According to MACE-MPA-0 (machine-learned potential), orthorhombic Cu4MnNiGe2S8 (No. 38) has a formation energy of -0.37 eV per atom.

According to rMS-RPBEl, hexagonal Ba3Ca3As2P4 (No. 189) (remark: doubtful: it includes the strain energy of another functional's geometry) has a formation energy of -1.09 eV per atom.

According to PBEsol, In2Ga2BAs5 (Cm) has a formation energy of -0.09 eV per atom.

At the MACE-MPA-0 (machine-learned potential) level, RhPdAgIn (F-43m) shows a formation energy of -0.25 eV per atom.